First-principles data

Formula; Space group; Case; Method; N(E) within ~0.4 eV of EF [states/eV per atom]
Mg-Hf-Rh-Zn compound MgHfRh4Zn2; P4/mmm, #123; neutral missing Mg atom (v_Mg), simulation box of 32 atoms; vdW-DF3-opt1; 0.520
Pd-Au-Bi compound Pd2AuBi4; R-3m, #166; -; optPBE-vdW; 0.432